First-principles data

- olivine-type BeNa2F4: r2SCAN shifted to the HSE06 gap long-wavelength index of refraction 1.31, high-frequency dielectric constant ε∞ 1.71, refractive index at 589 nm 1.31, birefringence in the long-wavelength limit 0.001, optical birefringence at 589 nm 0.001, Abbe no. 120
- Na3PaS4 in Cmmm: r2SCAN distance between the nearest protactinium and sulfur atoms 2.55 Å, distance between the nearest sodium and sulfur atoms 2.80 Å
- orthorhombic zinc indium aluminum oxide ZnInAlO4 in Cmcm, #63: r2SCAN electric field gradient Vzz at Zn -7.81 ×10²¹ V/m², EFG asymmetry parameter η at the Zn site 0.82, magnitude of CQ(Zn) 23.0 MHz, position of the highest-frequency peak in the zinc NQR spectrum 6.27 MHz, electric field gradient Vzz at In -7.62 ×10²¹ V/m², EFG asymmetry parameter η at the In site 0.15
- triclinic silver gold fluoride AgAu2F8 in P-1, #2: r2SCAN+rVV10 magnetic moment 0.00 μB per atom
- orthorhombic intermetallic Ho3Ag4Sn4 in Immm, #71: r2SCAN Sn 5p orbital occupancy per atom 3.2, centroid of the occupied Sn 5p PDOS (EF = 0) -2.77 eV
- tetragonal magnesium cobalt ruthenium carbide MgCo2RuC in P4/mmm, #123: r2SCAN formation enthalpy 0.03 eV per atom
- monoclinic intermetallic Hf4ZrIn in C2/m, #12: r2SCAN density of states at the Fermi level 1.03 per eV per atom
- V32N3 in P2/m: r2SCAN (remark: metallic, and in good metals electrons carry most of the heat) B/G 3.65, longitudinal speed of sound 6.71 km/s, speed of sound (transverse waves) 3.01 km/s, average acoustic velocity 3.39 km/s, Debye temperature (ΘD) 434 K, minimum phonon thermal conductivity 1.3 W m⁻¹ K⁻¹
- triclinic AuK2SbCl6 in P1, #1: r2SCAN+rVV10 valence-band separation Ev1 − Ev2 0.68 eV
- cubic intermetallic Ru2NbIn in Fm-3m, #225: r2SCAN reflectance at 450 nm 67 %, reflectance at 550 nm 56 %, reflectance at 633 nm 56 %, reflectance at 650 nm 56 %
- rhombohedral intermetallic BaNiPdGa in R3m, #160: r2SCAN (ρλ)_max (worst transport axis) 52.6 ×10⁻¹⁶ Ω m²
- orthorhombic lithium actinium hafnium nitride LiAcHf2N4 in Cmcm, #63: r2SCAN electric field gradient Vzz at Hf -13.2 ×10²¹ V/m², EFG asymmetry parameter η at the Hf site 0.72, magnitude of CQ(Hf) 1072 MHz, position of the highest-frequency peak in the hafnium NQR spectrum 217 MHz
- triclinic intermetallic TaRh4Pt7 in P-1, #2: r2SCAN intraband plasma frequency 4.51 eV, RMS Fermi velocity 3.10 ×10⁵ m/s, figure of merit ρ0λ 8.32 ×10⁻¹⁶ Ω m², minimum unscreened plasma frequency 3.78 eV, plasma frequency along the direction where it is highest 5.35 eV, ρλ product along the best axis 6.33 ×10⁻¹⁶ Ω m²
- rhombohedral thallium vanadium chloride TlVCl6 in R-3, #148: r2SCAN+rVV10 valence-band separation Ev1 − Ev2 0.11 eV
- Na3AuGe4 in Pmmn: r2SCAN Fermi-level density of states g(EF) in the presence of SOC 0.05 per eV per atom
- tetragonal intermetallic Y2CuAu3 in P4mm, #99: r2SCAN formation enthalpy -0.73 eV per atom